At the SevenNet-0 (machine-learned potential) level, GeBiSbSe4 in I-4m2 shows a formation energy of -0.21 eV atom⁻¹.
According to DFT-PBE, CaZn2CdO4 in Pm has a formation energy of -1.71 eV atom⁻¹.
According to DFT-PBEsol, PtAg6CuAl8 in Pmmm (remark: doubtful: it includes the strain energy of another functional's geometry) has a formation energy of -0.16 eV atom⁻¹.
At the PET-OMat-S (machine-learned potential) level, SrZrAl8 in C2/m shows a formation energy of -0.14 eV atom⁻¹.
At the MACE-MPA-0 (machine-learned potential) level, ordered InP0.25As0.375Sb0.375 in P3m1 shows a formation energy of -0.17 eV atom⁻¹.
According to DFT (r2SCAN), Ag4CuNiSb2 in Pmm2 has a formation energy of 0.14 eV atom⁻¹.
At the rev-vdW-DF2 level, α-cesium monoantimonide (remark: doubtful: it includes the strain energy of another functional's geometry) shows a formation energy of -0.49 eV atom⁻¹.
At the DFT (LDA) level, Au3Cu3Sb2 in Pmm2 shows a formation energy of 0.08 eV atom⁻¹.
According to DFT (LDA), SbAlSe2Te in R3m has a formation energy of -0.38 eV atom⁻¹.
At the r2SCAN+rVV10 level, Ni3AlBi in P-6m2 (remark: doubtful: it includes the strain energy of another functional's geometry) shows a formation energy of 0.05 eV atom⁻¹.
At the PET-OMat-S (machine-learned potential) level, Ta2In3 in P4/m shows a formation energy of 0.26 eV atom⁻¹.
According to MACE-MPA-0 (machine-learned potential), Ti4In2NO in P-3m1 has a formation energy of -1.25 eV atom⁻¹.